Computed values

[PBE+D3] PbSiP2 (P3m1), +0.8% biaxial strain in the (0001) plane: strain energy per atom = 1.297 meV atom⁻¹, average of the two in-plane principal stresses (tension taken as positive) = 0.977 GPa
[MACE-MPA-0 (machine-learned potential)] Mn2ZnS3 (Immm) (remark: not the ground state): mean atomic volume = 17.1 Å^3/atom